DFT results

Formula	Method	Remark	Result
amorphous Fe56P24Co20	r²SCAN	a learned potential made the glass	density 7.256 g/cm³; mean coordination 12.0; mean bond length 2.535 Å; formation energy -0.157 eV/atom
amorphous Sb20Se74S6	r²SCAN+rVV10	a learned potential made the glass	density 4.638 g/cm³; Young's modulus 15.9 GPa; mean bond length 2.506 Å; formation energy -0.0284 eV/atom
non-crystalline Si–La–Ge–O (17.9 at.% Si, 14.3 at.% La, 3.6 at.% Ge and 64.3 at.% O)	r²SCAN+rVV10	a learned potential made the glass	density 4.295 g/cm³; Young's modulus 69.7 GPa; mean coordination of the cations 5.27; mean bond length 2.118 Å; formation energy -3.18 eV/atom
a-CoCrB (atomic ratio Co:Cr:B = 72:6:22)	r²SCAN	a learned potential made the glass	density 8.148 g/cm³; mean coordination 12.2; mean bond length 2.402 Å; formation energy 0.0509 eV/atom
non-crystalline Sn–Ga–In–Ge–O (10.2 at.% Sn, 9.5 at.% Ga, 9.5 at.% In, 7.3 at.% Ge and 63.5 at.% O)	r²SCAN+rVV10	a learned potential made the glass	density 5.960 g/cm³; Young's modulus 108 GPa; mean coordination of the cations 5.24; mean bond length 2.008 Å; formation energy -1.82 eV/atom
non-crystalline La–Sc–O–N (20.6 at.% La, 20.6 at.% Sc, 52.9 at.% O and 5.9 at.% N)	r²SCAN+rVV10	a learned potential made the glass	density 5.295 g/cm³; Young's modulus 98.7 GPa; mean coordination of the cations 6.07; mean bond length 2.309 Å; formation energy -3.50 eV/atom
non-crystalline Si–Ga–Zn–W–O (10.6 at.% Si, 8.8 at.% Ga, 8.8 at.% Zn, 7.1 at.% W and 64.6 at.% O)	r²SCAN+rVV10	a learned potential made the glass	density 4.542 g/cm³; Young's modulus 60.3 GPa; mean coordination of the cations 4.37; mean bond length 1.824 Å; formation energy -2.27 eV/atom
amorphous B15Co34Fe43Ta8	r²SCAN	a learned potential made the glass	density 9.049 g/cm³; mean coordination 12.2; mean bond length 2.504 Å; formation energy 0.0160 eV/atom